Calculated properties

formula	symmetry	system	experimental value	theory	remark	result
Zr3AlN	Cmcm	-	-	GGA-PBEsol	-	D(E) averaged from about 0.2 eV below to about 0.2 eV above E_F 0.605 states/eV per atom
AsNbTe4	Cmmm	at 0.5 GPa	-	r2SCAN meta-GGA	doubtful	D(E) averaged from about 0.2 eV below to about 0.2 eV above E_F 0.378 states/eV per atom
CoPt2Ni	Pmmm	under biaxial strain of -4.5% in the (001) plane, other dimensions fixed	-	DFT-LDA	-	D(E) averaged from about 0.2 eV below to about 0.2 eV above E_F 1.373 states/eV per atom; average Fermi velocity 2.980 10⁵ m/s; spin polarization near the Fermi level -11.02 %; largest local spin magnetic moment μ_spin 1.483 Bohr magnetons
HgCuAs	P4/nmm	at 3 GPa	-	GGA-PBEsol	-	D(E) averaged from about 0.2 eV below to about 0.2 eV above E_F 0.313 states/eV per atom
TiSnS2Se2	Pm	-	-	PBE+D3(BJ)	-	D(E) averaged from about 0.2 eV below to about 0.2 eV above E_F 0.228 states/eV per atom
Ru	-	-	-	GGA-PBE	doubtful	D(E) averaged from about 0.2 eV below to about 0.2 eV above E_F 0.775 states/eV per atom
TaWAs2	Pmm2	under biaxial strain of -3.6% in the (100) plane, other dimensions fixed	-	GGA-PBEsol	-	D(E) averaged from about 0.2 eV below to about 0.2 eV above E_F 0.365 states/eV per atom; average Fermi velocity 4.642 10⁵ m/s; E(ε) − E(0) 74.89 meV per atom; mean biaxial stress (tension positive) -22.04 GPa
In5N2As3	R3m	uniaxial [0001] strain of -0.8%	-	DFT-LDA	-	D(E) averaged from about 0.2 eV below to about 0.2 eV above E_F 0.145 states/eV per atom
Rh2Cu3Al3	P-6m2	-	-	GGA-PBEsol	-	D(E) averaged from about 0.2 eV below to about 0.2 eV above E_F 0.438 states/eV per atom
TaC	F-43m	-	TaC (B1, Fm-3m): shear modulus 220 GPa (300 K); TaC (Fm-3m): Young's modulus 560 GPa	GGA-PBEsol	-	D(E) averaged from about 0.2 eV below to about 0.2 eV above E_F 0.359 states/eV per atom; average Fermi velocity 6.966 10⁵ m/s; Voigt–Reuss–Hill shear modulus 81.74 GPa; E_VRH 220.1 GPa; total energy with respect to the NaCl-type structure 611.8 meV per atom
Ni2CuSn	Ama2	+1% biaxial strain in the (001) plane	-	GGA-PBE	-	D(E) averaged from about 0.2 eV below to about 0.2 eV above E_F 0.592 states/eV per atom; E(ε) − E(0) 2.160 meV per atom; mean biaxial stress (tension positive) 2.448 GPa
CuZr	Cm	(010) plane strained biaxially by +1.5%	-	revPBE	-	D(E) averaged from about 0.2 eV below to about 0.2 eV above E_F 0.997 states/eV per atom
Cd2TiMnO6	P4/mmm	-	-	r2SCAN meta-GGA	doubtful	D(E) averaged from about 0.2 eV below to about 0.2 eV above E_F 0.066 states/eV per atom; spin polarization near the Fermi level -31.32 %
rocksalt GeC	Fm-3m	(001) plane strained biaxially by -3%	-	WC	-	D(E) averaged from about 0.2 eV below to about 0.2 eV above E_F 0.394 states/eV per atom; average Fermi velocity 6.806 10⁵ m/s
Ag3Cu3Sn2	Pmm2	under biaxial strain of +2% in the (001) plane, other dimensions fixed	-	GGA-PBE	-	D(E) averaged from about 0.2 eV below to about 0.2 eV above E_F 0.264 states/eV per atom
PtFeNi6	Fm-3m	-	-	GGA-PBE	-	D(E) averaged from about 0.2 eV below to about 0.2 eV above E_F 1.108 states/eV per atom; spin polarization near the Fermi level -69.93 %; largest local spin magnetic moment μ_spin 3.044 Bohr magnetons
ordered PdPtGe0.5Si0.5	P-6m2	-	-	GGA-PBE	-	D(E) averaged from about 0.2 eV below to about 0.2 eV above E_F 0.570 states/eV per atom
KSbO2S	P4mm	-	-	r2SCAN+D3(BJ)	doubtful	D(E) averaged from about 0.2 eV below to about 0.2 eV above E_F 0.218 states/eV per atom
InBP2	R3m	-	-	revTPSS	doubtful	D(E) averaged from about 0.2 eV below to about 0.2 eV above E_F 0.056 states/eV per atom
Ti	Fm-3m	-	-	TPSS	-	D(E) averaged from about 0.2 eV below to about 0.2 eV above E_F 1.680 states/eV per atom; average Fermi velocity 3.344 10⁵ m/s
IrCo	P63/mmc	+3.6% biaxial strain in the (0001) plane, other dimensions held	-	DFT-LDA	not the ground state	D(E) averaged from about 0.2 eV below to about 0.2 eV above E_F 1.571 states/eV per atom; average Fermi velocity 2.880 10⁵ m/s; spin polarization near the Fermi level -14.18 %; largest local spin magnetic moment μ_spin 1.533 Bohr magnetons
CoSiC	F-43m	-	-	DFT-LDA	-	D(E) averaged from about 0.2 eV below to about 0.2 eV above E_F 0.425 states/eV per atom; average Fermi velocity 5.278 10⁵ m/s
MgCu2HfO4	P-6m2	on the lattice of MgCu2TiO4	-	AM05	doubtful	D(E) averaged from about 0.2 eV below to about 0.2 eV above E_F 0.484 states/eV per atom
ordered Ge0.5SiSn0.5C	Imm2	-	-	r2SCAN meta-GGA	-	D(E) averaged from about 0.2 eV below to about 0.2 eV above E_F 0.230 states/eV per atom